Simulation summary

## zincblende zinc polonide
r2SCAN+rVV10 results
modulus of rigidity (G): 20 GPa
E: 52 GPa

## orthorhombic Bi₃MnGe₂O₁₁ (Pnnn, #48)
DFT-r2SCAN results
theoretical electronic band gap: 0.25 eV

## monoclinic TlBa₂F₇ (P2₁/c, #14)
DFT-r2SCAN results
modulus of rigidity (G): 27 GPa
E: 70 GPa

## hexagonal GaAl₆Sb₇ (P6₃, #173), hydrogen at an interstitial site (Hᵢ)
the study of a defect (r2SCAN+rVV10, against HSE06's band edges) results
defect formation energy E_f (EF at midgap, most favorable chemical potentials): 1.60 eV

## two-layer pseudowollastonite (monocalcium silicate)
DD-r2SCANH results
DD-r²SCANH Eg(min. direct) − Eg(fundamental): 0.04 eV

## trigonal Mg₃NiNb₂O₉ (P321, #150)
DFT-r2SCAN results
crystallographic density Dx: 4.79 g/cm^3
energy relative to competing phases: 12 meV per atom
cohesive energy of the solid: 5.96 eV/atom

## Zr4W3Mo3Re2 (C2/m)
DFT-r2SCAN results
incompressibility: 224 GPa

## monoclinic KGe₃₀MoTe₈Se₂₄ (Cm, #8)
r2SCAN+rVV10 results
crystallographic density Dx: 5.52 g/cm^3
energy relative to competing phases: 94 meV per atom
cohesive energy of the solid: 3.50 eV/atom

## monoclinic RbCr₃O₅ (C2/m, #12)
DFT-r2SCAN results
E_form: -2.30 eV/atom

## orthorhombic Sr₅In₄ (Pnma, #62)
DFT-r2SCAN results
incompressibility: 22 GPa

## hexagonal Na₃RhAu₂Sn₃ (P6̄2m, #189)
DFT-r2SCAN results
E_form: -0.39 eV/atom

## (102̄)-oriented triclinic Lu₂Bi₂Hf₃O₁₂ surface (P1̄, #2)
DFT-r2SCAN results
ionization potential (IP): 5.86 eV

## hexagonal Ta₂Re₂C₂N (P6₃/mmc, #194)
DFT-r2SCAN results
E_form: -0.52 eV/atom

## CsHf8Nb8Si16Sb9Te7 (Cm)
r2SCAN+rVV10 results
Wulff shape flatness: 6.86
weighted surface energy of the Wulff shape: 0.44 J/m²
formation energy of a 5-nanometer particle: -0.484 eV/atom

## rhombohedral CaHfO₃ (calcium hafnium oxide) (R3c, #161), chlorine at an interstitial site (Clᵢ)
the study of a defect (r2SCAN, against HSE06's band edges) results
defect formation energy E_f (EF at midgap, most favorable chemical potentials): 3.56 eV
mid-gap formation enthalpy ΔHf of the Cl interstitial (Δμ_Cl = 0 relative to the element): 2.29 eV

## triclinic MgNiIn₄Al₄F₃₀ (P1̄, #2)
DFT-HSE06 results
bandgap calculated with spin–orbit coupling (SOC): 2.11 eV